{"formula": "bare β-Si3N4 (0001) surface", "case": "C atom (bonded to H and 2 C, and to Si of the surface) of intact adsorbed Pt(MeCp)Me3, coverage 0.67 × 10¹⁴ cm⁻²", "xc": "PBEsol ΔSCF on r2SCAN+rVV10 geometries", "remark": "its lab check passed, but had no case like this; the surface is metastable, as it has a lower form; partly dissociated, with a bond stretched by over 18%; at best metastable, as a reacted form is lower", "EB(C 1s) (adsorbate-free surface E_vac = 0, calibrated to one experimental line) [eV]": 289.93}
{"formula": "reaction TiCp2* → Ti(cyclo[CCHCHCHCH])(Cp)* + H* on Si/Ti-terminated Ti5Si3(0001)", "xc": "harmonic transition-state theory on optB88-vdW//rev-vdW-DF2", "remark": "the same calculation in rev-vdW-DF2 missed its lab check on barriers; the program warned about an electronic state; an adsorbate's ring lies on the surface, and has nearly left its metal", "log₁₀(k_−1/s⁻¹), reverse step, per site with θ = 1 for each reacting adsorbate, T = 300 °C": -3.8}
{"formula": "a-Al2O3/a-InGaZnO4 stack", "case": "Zn atom (bonded to 3 O at 1.91 to 2.11 Å and 1 S at 2.27 Å; bonded to the added S; 1.7 Å into the amorphous InGaZnO4 from the interface) at an O vacancy with added S (charge 0; 2.6 Å into the amorphous InGaZnO4 from the interface) in a stack", "xc": "HSE06 ΔSCF", "remark": "atoms' shifts narrowly missed their lab check; one small model of the interface", "Zn 2p binding energy shift relative to the average inside the defect-free amorphous InGaZnO4 [eV]": 0.33}
{"formula": "4H-SiC", "sg": "P63mc", "case": "Ga on Si's site next to S on C's site, 4H polytype, charge 0, spin 1/2, on the hexagonal site of C and the hexagonal site of Si, about C1 symmetry, nucleus: Si with 4 C at 1.87 to 1.89 Å, 3.1 Å from the atom with the most spin", "xc": "r2SCAN on HSE06 geometries", "remark": "may not be the lowest state of this charge; the cell is far too small for this state; sensitive to the k-mesh", "∫(ρ↑ − ρ↓) dV over the atom's Voronoi cell [electrons]": 0.016}